Task: estimate the r2SCAN with HSE06 band edges result for a Pr atom occupying a Bi lattice site (Pr_Bi) in BaBi₂B₄O₁₀ in P2₁/c, #14 (4e site (0.48, 0.18, 0.62)) (remark: further charges may be stable; 4f levels left out).
Answer: transition level above valence band (+1/0) 0.82 eV and transition level below conduction band (+1/0) 3.88 eV

Q: What does r2SCAN with HSE06 band edges give for antisite Nd on the Mo sublattice (Nd_Mo) in beta-RbNdMo₂O₈ (remark: 4f levels left out)?
A: The transition level above valence band (+3/+2) is 0.78 eV, the transition level below conduction band (+3/+2) is 4.35 eV, the transition level above valence band (+2/+1) is 1.46 eV, the transition level below conduction band (+2/+1) is 3.67 eV, the transition level above valence band (+1/0) is 1.58 eV and the transition level below conduction band (+1/0) is 3.55 eV.

Task: estimate the r2SCAN with HSE06 band edges result for a Mg atom occupying a Ga lattice site (Mg_Ga) in Sr₂LaGaO₅ in Fmmm, #69.
Answer: transition level above valence band (0/-1) 0.84 eV and transition level below conduction band (0/-1) 4.15 eV

Q: What does HSE06 hybrid DFT give for In vacancy in Ba3In2P4 in C2/c (remark: further charges may be stable)?
A: The transition level above valence band (+3/+1) is 0.30 eV, the transition level below conduction band (+3/+1) is 1.52 eV, the transition level above valence band (+1/-1) is 0.84 eV, the transition level below conduction band (+1/-1) is 0.98 eV, the transition level above valence band (-1/-3) is 1.09 eV and the transition level below conduction band (-1/-3) is 0.73 eV.